Computed values

HSE06 ΔSCF on r2SCAN+rVV10 geometries gives an N atom (in C12H31AlN3; bonded to 2 C and Al; accepting an H bond from O) of reacted Al(NEt2)3 (turned into C12H31AlN3 (with H from the slab, on O)) on silanol-terminated SiO2 (α-cristobalite, (101) face) with 4.9 single ≡Si–OH sites per nm² (areal coverage of 0.61 per square nanometer) (remark: not checked against measurements; other products may be lower) a core-level N 1s binding-energy shift (relative to N bonded to 2 C and Al in gaseous Al(NEt2)3) of 0.49 eV.